SiH2Br(ads) → SiHBr(ads) + H(ads) on Si-terminated TaSi2(10-12) | harmonic transition-state theory on RPBE//rev-vdW-DF2 (remark: the surface itself rearranges; further bonds break past the saddle) | log₁₀(k_−1/s⁻¹), reverse step, per site with θ = 1 for each reacting adsorbate, T = 300 °C 10.4
reaction Ru(tmm)(CO)3* → Ru(CO)3* + tmm* on Ru/Si-terminated CsCl-type RuSi(110), tmm: trimethylenemethane | harmonic transition-state theory on RPBE//rev-vdW-DF2 (remark: the saddle is mainly another motion than the bond's breaking) | log₁₀(k_−1/s⁻¹), reverse step, per site with θ = 1 for each reacting adsorbate, T = 300 °C -14.4 | base-10 logarithm of the reactive sticking coefficient at 300 °C -27.7
HCN* → CN* + H* on the Si-terminated C54-TiSi2(111) surface | harmonic transition-state theory on r²SCAN+rVV10//rev-vdW-DF2 (remark: the same calculation in rev-vdW-DF2 missed its lab check on barriers; the surface itself rearranges) | log₁₀(k_−1/s⁻¹), reverse step, per site with θ = 1 for each reacting adsorbate, T = 300 °C 5.9
the reaction Ti(CH3)2* + H* → Ti(CH3)* + CH4* on Al-terminated Al3Ti(110) | harmonic transition-state theory on rev-vdW-DF2 (remark: this method missed its lab check on barriers; the saddle is only one stage's, and another may be higher; DFT didn't follow the whole path) | log₁₀(k_−1/s⁻¹), reverse step, per site with θ = 1 for each reacting adsorbate, T = 300 °C 6.5
the reaction chain-C6* → 2 CCC* on Si-terminated PtSi(011) (axes b < a < c), chain-C6: a chain of bare carbon atoms | harmonic transition-state theory on optB88-vdW//rev-vdW-DF2 (remark: the same calculation in rev-vdW-DF2 missed its lab check on barriers; the surface itself rearranges) | log₁₀(k_−1/s⁻¹), reverse step, per site with θ = 1 for each reacting adsorbate, T = 300 °C 7.7
dissociation of adsorbed H2 into 2 H adatoms on Ru(10-15) at a Cp coverage of 2.4 nm⁻², 1.69 nm² cell | harmonic transition-state theory on rev-vdW-DF2 (remark: this method missed its lab check on clean surfaces' barriers; the search may have missed a lower arrangement of the layer) | log₁₀(k_−1/s⁻¹), reverse step, per site with θ = 1 for each reacting adsorbate, T = 300 °C 7.7 | log10 of the reactive sticking coefficient at 300 °C, neglecting site blocking by the layer 0.0
cleavage of one O atom from adsorbed HCHO to form CH2* and O* on the Sc/Si termination of ScSi(010) (axes chosen so that c < a < b) | harmonic transition-state theory on rev-vdW-DF2 (remark: this method missed its lab check on barriers; the program warned about an electronic state) | log₁₀(k_−1/s⁻¹), reverse step, per site with θ = 1 for each reacting adsorbate, T = 300 °C -2.9
H2O(a) → OH(a) + H(a) on Si-terminated t-MoSi2(112) predosed to a coverage of 14.5 O atoms/nm², 1.24 nm² cell | harmonic transition-state theory on rev-vdW-DF2 (remark: this method missed its lab check on clean surfaces' barriers; the surface itself rearranges; the layer rearranges into a lower form than its reference; the layer has a lower arrangement that the search missed; the barrier may be too high, as the path starts above the reactants' lowest state; the layer rearranges into a higher form than its reference, and a lower one may exist; may include a further rebuilding of the surface) | log₁₀(k_−1/s⁻¹), reverse step, per site with θ = 1 for each reacting adsorbate, T = 300 °C -3.1
reaction NH3* + F* → NH2* + HF* on Rh(111) precovered with 6.0 N per nm², 1.01 nm² cell | harmonic transition-state theory on r²SCAN+rVV10//rev-vdW-DF2 (remark: the same calculation in rev-vdW-DF2 missed its lab check on clean surfaces' barriers; the layer rearranges into a lower form than its reference; the layer has a lower arrangement that the search missed; the slab's lower magnetic state isn't used) | log₁₀(k_−1/s⁻¹), reverse step, per site with θ = 1 for each reacting adsorbate, T = 300 °C 8.2
step in which adsorbed IrCl(CO)3 and adsorbed AlI3 react to give adsorbed Ir(CO)3 and adsorbed AlClI3 on Al/Ir-terminated IrAl(110) | harmonic transition-state theory on optB88-vdW//rev-vdW-DF2 (remark: the same calculation in rev-vdW-DF2 missed its lab check on barriers; a bond is so stretched that an adsorbate may be little more than its pieces; the barrier may be far too high, as the path may not begin at the reactant's lowest pose; only an estimate, as no saddle converged) | log₁₀(k_−1/s⁻¹), reverse step, per site with θ = 1 for each reacting adsorbate, T = 300 °C -0.7
Si2(a) → 2 Si(a) over Mo(321) | harmonic transition-state theory on optB88-vdW//rev-vdW-DF2 (remark: the same calculation in rev-vdW-DF2 missed its lab check on barriers) | log₁₀(k_−1/s⁻¹), reverse step, per site with θ = 1 for each reacting adsorbate, T = 300 °C 8.4
Mo(CO)₄* → Mo(CO)₃* + CO* on the Mo/N-terminated β-Mo₂N(001) surface | harmonic transition-state theory on r²SCAN+rVV10//rev-vdW-DF2 (remark: the same calculation in rev-vdW-DF2 missed its lab check on barriers; the saddle has no imaginary mode on a rigid slab) | log₁₀(k_−1/s⁻¹), reverse step, per site with θ = 1 for each reacting adsorbate, T = 300 °C 7.6
HCl* + O* → OH* + Cl* step on the Co/Si-terminated (110) facet of CoSi2 | harmonic transition-state theory on rev-vdW-DF2 (remark: this method missed its lab check on barriers) | log₁₀(k_−1/s⁻¹), reverse step, per site with θ = 1 for each reacting adsorbate, T = 300 °C 10.0
surface reaction AlH2Cl* → AlHCl* + H* on the Al-terminated γ-TiAl(110) surface | harmonic transition-state theory on rev-vdW-DF2 (remark: this method missed its lab check on barriers) | log₁₀(k_−1/s⁻¹), reverse step, per site with θ = 1 for each reacting adsorbate, T = 300 °C 9.1 | base-10 logarithm of the reactive sticking coefficient at 300 °C 0.0
NbCl* + * → Nb* + Cl* on Si-terminated NbSi2(10-12), with * a surface site | harmonic transition-state theory on r²SCAN+rVV10//rev-vdW-DF2 (remark: the same calculation in rev-vdW-DF2 missed its lab check on barriers; the surface itself rearranges) | log₁₀(k_−1/s⁻¹), reverse step, per site with θ = 1 for each reacting adsorbate, T = 300 °C 6.8
reaction H2O* + I* → HI* + OH* on Al-terminated Al3Ta(110) | harmonic transition-state theory on rev-vdW-DF2 (remark: this method missed its lab check on barriers) | log₁₀(k_−1/s⁻¹), reverse step, per site with θ = 1 for each reacting adsorbate, T = 300 °C 11.7